Calculated properties

formula  space group  system  theory  index of refraction at 589 nm (excitons included)  experiment
SnIrHfLi  No. 216  -  HSE06+BSE  4.653  -
zinc-blende BP  -  -1.2% biaxial strain in the (111) plane  G0W0+BSE  3.209  unstrained BP (F-43m): refractive index 3 (at 632.8 nm, 298 K, Brewster angle)
MgHgS2  R-3m  +1% biaxial strain in the (0001) plane, other dimensions held  HSE06+BSE  2.692  -
Mg2SiO4  Fddd  -  HSE06+BSE  1.753  Mg2SiO4 (olivine): refractive index 1.651 (at 589 nm, mean index)
TeO3  R-3c  -4.5% biaxial strain in the (11-20) plane  G0W0+BSE  2.048  -
ordered Mg0.5Zn0.5Se  No. 156  at 1.5 GPa  HSE06+BSE  2.678  -
Al2SrO4  No. 182  -  HSE06+BSE  1.765  Al2SrO4 (P21): refractive index 1.649 (at 589 nm, least principal value)
HfMgN2  No. 166  on the lattice of MgTiN2  HSE06+BSE  3.113  -